rev-vdW-DF2 run on α-cristobalite SiO2(101) with a single-silanol density of 4.9 nm⁻², band of the skeletal bend at C bonded to O and Ru (mixed with the skeletal bend at Ru bonded to seven C and O; antisymmetric Ru-C stretch of C bonded to O and Ru; the 2nd highest in wavenumber of 3 such; one mode per cell) at the reacting site after the step O-H* + RuCpEt(CO)2 → O-Ru(C5H5)(CO)2* + C2H6, 1.6 nm² surface cell (remark: such values missed their lab check in r2SCAN+rVV10; the product may have lower forms) finished: ν̃_harm = 515 cm⁻¹